Computed values

When solid Cu(C8H13N2)2 (C8H13N2 has SMILES CN=C(C)C=C1CCC[N-]1) (molecular crystal, space group Pbca, 8 formula units per primitive cell, an ordered model of a disordered crystal) is calculated with rev-vdW-DF2, the density is 1.412 g/cm³, the shortest unit-cell edge is 10.612 Å, the length of the second-longest crystallographic axis is 14.861 Å and the greatest of the three unit-cell edge lengths is 20.156 Å.

When solid Ga(CH2tBu)(acac)(Me) (CH2tBu has SMILES CC(C)(C)[CH2-]) (molecular crystal, sp. gr. P21/c, Z(primitive) = 4, assumed isotypic with the In analogue) is calculated with rev-vdW-DF2, the density is 1.326 g/cm³ and the unit-cell length along the unique axis is 7.028 Å.

We ran r²SCAN+rVV10 on t-phase ZrO2 (space group P42/nmc) with 3.12 cation% Ba and 6.25 cation% Nb (0 GPa, Zr29Nb2BaO64 quasirandom supercell, single configuration) (remark: the tetragonal cell is distorted, and is tetragonal only on average) and found that its density is 6.068 g/cm³.

When the polar Pca2₁ phase of ZrO2 with 3.12 cat.% Mg and compensating vacancies on 1.56% of O sites ((001) growth plane, +3% biaxial strain, disorder represented by a single quasi-random Zr31MgO63 supercell) is calculated with r²SCAN+rVV10, the density is 5.660 g/cm³ and the ω_eff of the polar phonons is 272 1/cm.

We ran r²SCAN+rVV10 on monoclinic P21/c HfO2 co-doped with La (6.25%) and Ta (6.25%) on the cation sublattice (0 GPa, Hf28La2Ta2O64 quasirandom supercell, single configuration) and found that its density is 9.917 g/cm³ and its ω_eff of the polar phonons is 329 1/cm.

When Hf0.5Zr0.5O2:Sn (6.25 cat%) in the monoclinic P21/c phase (film constrained in plane to the (001) net of the polar phase, biaxially strained by -2%, own lowest-energy orientation, alloy modeled by one Hf15Zr15Sn2O64 SQS) is calculated with r²SCAN+rVV10, the density is 8.178 g/cm³ and the ω_eff of the polar phonons is 364 1/cm.

We ran r²SCAN+rVV10 on 3.12 cat.% Si-doped tetragonal ZrO2 (P42/nmc) with 3.12% uncompensated O vacancies per O site (0 GPa, Zr31SiO62 quasirandom supercell, single configuration) and found that its density is 6.009 g/cm³ and its ω_eff of the polar phonons is 236 1/cm.

When P21/c ZrO2 with 6.25% of the cations replaced by Be, charge-balanced by O vacancies at 3.12% site concentration (0 GPa, Zr30Be2O62 quasirandom supercell, single configuration) is calculated with r²SCAN+rVV10, the density is 5.544 g/cm³ and the ω_eff of the polar phonons is 358 1/cm.